Computed values

Task: estimate the hybrid DFT (HSE06) result for HfN3TiW (space group P-3m1).
Answer: formation enthalpy -1.09 eV/atom

Q: What does DFT-PBEsol give for Cl6K2S (space group Fm-3m)?
A: The elastic stiffness c44 is 10.87 GPa, the νH is 0.269, the polycrystalline P-wave velocity is 3.424 km s⁻¹, the isotropic aggregate VS is 1.924 km s⁻¹ and the Debye temperature from elastic wave velocities is 218.2 K.

Task: estimate the WC result for Au4CuSn3 (space group Pmm2).
Answer: D(E) averaged from about 0.2 eV below to about 0.2 eV above EF 0.355 states/eV per atom

Task: estimate the DFT-PBEsol result for CaCuPtSr (space group F-43m) (constrained to the SrCaPtAu lattice).
Answer: minimum optical phonon frequency ω_min at the Γ point (imaginary modes negative) 53.54 cm⁻¹

Q: What does rev-vdW-DF2 give for S2Te (space group C2) (at 3 GPa)?
A: The average volume per atom is 22.9 Å^3/atom.

Q: What does N12 give for Pt3ZnGa2 (space group P4/mmm)?
A: The theoretical energy gap is 0.00 eV.

Q: What does rVV10 give for S2Se2SnTi (space group P3m1) (at 4 GPa)?
A: The theoretical energy gap is 0.00 eV.

Q: What does MS2 give for CsKMg2P2 (space group P4mm)?
A: The theoretical minimum direct energy gap is 2.022 eV.

Q: What does DFT-PBEsol give for Ta5NbN6 (space group P-6)?
A: The intrinsic resistivity at 300 K is 13.0 μΩ cm.

Q: What does Tersoff (force field) give for ordered Ge0.25Si0.75 (space group P-4m2) (at 3 GPa)?
A: The average volume per atom is 20.0 Å^3/atom.

Q: What does DFT-PBEsol give for ordered Mg0.5Hg0.5O (space group R-3m)?
A: The theoretical energy gap is 1.91 eV.

Task: estimate the DFT (r2SCAN) result for GaMgPd2 (space group P4/mmm) (remark: doubtful: it relaxed to a cell whose proportions differ from the given one's by over 8%).
Answer: formation enthalpy -0.71 eV/atom